Simulation summary

MoOCl4 adsorbed on α-cristobalite SiO2(101) with 4.9 OCH3 per nm² (1.63 nm² cell) was studied in transition-state theory on rev-vdW-DF2//r²SCAN+rVV10 (remark: not checked against measurements), where its log10 of the rate constant of molecular desorption in s⁻¹ (150 °C) equals 12.6.
The reaction SiMe2(NMe2)2 → SiMe2(NMe2)* + NMe2* (with one of the surface's OH pulled off it and onto the Si in the product's settled form, so that the unit has no bond to the surface; SiMe2(NMe2)2 = bis(dimethylamino)dimethylsilane) on amorphous Al2O3 with 7.2 OH per nm² (1.11 nm² cell) was studied in r²SCAN+rVV10 (remark: not checked against measurements; a product has no bond to the surface, and might desorb; one patch of a glass that a learned potential made; other bonds change too; the slab has a lower form), where its reaction energy (from the separated reactants to the adsorbed products, with the surface annealed) equals -1.44 eV.
The reaction O-H* + InMe3 → O-InMe2* + CH4 (InMe3 = trimethylindium) at a full inhibitor layer of aniline (bound by aniline + OH* → C6H6N* + H2O; 4.2 per nm²) on amorphous HfO$_{2}$ with 6.7 OH/nm² (simulation cell cross-section 1.19 nm²) was studied in rev-vdW-DF2//r²SCAN+rVV10 (remark: not checked against measurements; one patch of a glass that a learned potential made), where its transition-state energy (relative to the separated reactants) equals 0.97 eV, its activation barrier (from the adsorbed state) equals 1.51 eV, its shift of the transition-state energy by the inhibitor (inhibited less uninhibited surface, each at its best site) equals 1.53 eV, its reaction energy (from the separated reactants to the adsorbed products) equals -0.70 eV and its reaction energy (from the separated reactants to the separated products) equals -1.30 eV.
Within transition-state theory on r²SCAN+rVV10, the reaction [C4H9S]* + TiI4 → I* + [C4H9S]TiI3 at a full inhibitor layer of butanethiol (bound by BuSH → C4H9S* + ½ H2; 5.7 per nm²) on Ru (0001), bare (supercell area 1.57 nm², p$_{gas}$ = 10 Pa) (remark: not checked against measurements; a higher saddle may lie on the way; an inhibitor lifts off the surface, over an unknown barrier; from a constrained structure, not a true saddle; includes a rearrangement of the surface; the top may be a constrained point on the way into the layer; with estimated vibrations) is found to have a Arrhenius activation energy of the reaction from the adsorbed state (400 °C) of 2.52 eV, a log10 of the prefactor of the reaction from the adsorbed state in s⁻¹ (400 °C) of 12.4, a log10 of the rate constant of the reaction from the adsorbed state in s⁻¹ (400 °C) of -6.4, a log10 of the reverse rate constant in s⁻¹ (400 °C) of 1.8 and a log10 of the reaction probability per collision (400 °C) of -18.7.
Within transition-state theory on rev-vdW-DF2//r²SCAN+rVV10, the reaction [C4H9S]* + TiI4 → I* + [C4H9S]TiI3* at a full inhibitor layer of butanethiol (bound by BuSH → C4H9S* + ½ H2; 5.6 per nm²), less one molecule per cell, on bare TiN(100) (1.78 nm² cell, gas at 10 Pa) (remark: not checked against measurements; from a constrained structure, not a true saddle; in the adsorbed product the ligand only bridges to the surface; other bonds change too; the product can fall back, so it assumes a further step that takes 1 s; the reference layer relaxed to a lower form; the top is only an upper limit; the top may be a constrained point on the way into the layer; the top of the way in, as none of the reaction's own was located; with estimated vibrations) is found to have a log10 of the net rate per site in s⁻¹, ignoring competing reactions (250 °C) of -25.2, a log10 of the net rate per site in s⁻¹, ignoring competing reactions (400 °C) of -22.7 and a log10 of the net rate per site in s⁻¹, ignoring competing reactions (550 °C) of -21.0.
The reaction C5H14NSi* → CH2* + C4H12NSi* at a full inhibitor layer of (dimethylamino)trimethylsilane (bound by SiMe3(NMe2) → SiC5H14N* + ½ H2; 2.0 per nm²) on bare Cu(100) (1.01 nm² cell) was studied in RPBE//r²SCAN+rVV10 (remark: r2SCAN+rVV10 missed its lab check on layers' densities and losses; the products may lie far above their lowest places), where its reaction energy (to the adsorbed products) equals 1.21 eV.
The reaction C8H10N* + H2O → PhNMe2 + OH* at a full inhibitor layer of N,N-dimethylaniline (bound by PhNMe2 → C8H10N* + ½ H2; 2.0 per nm²) on W (110), bare (simulation cell cross-section 1.48 nm²) was studied in rev-vdW-DF2//r²SCAN+rVV10 (remark: r2SCAN+rVV10 missed its lab check on layers' densities and losses; a higher saddle may lie on the way; a lower path may exist), where its activation barrier (from the adsorbed state) equals 1.36 eV and its transition-state energy (relative to the separated reactants) equals 1.13 eV.
Within transition-state theory on rev-vdW-DF2//r²SCAN+rVV10, the reaction MoOCl(μ-O)* + H2 → MoHCl(OH)(μ-O)* on Si(100)-(2×1), with one H on each dimer atom, carrying the product of Si-H* + MoO2Cl2 → Si-MoO2Cl* + HCl (with one of its O inserted into a bond of the surface) (1.18 nm² cell, gas at 10 Pa) (remark: not checked against measurements; a barrierless path may exist; a spin crossing wasn't calculated; its electronic state is in doubt; the path runs on past a lower product; the path was followed in a higher electronic state; the precursor's own reaction is doubtful) is found to have a log10 of the reverse rate constant in s⁻¹ (250 °C) of 4.2.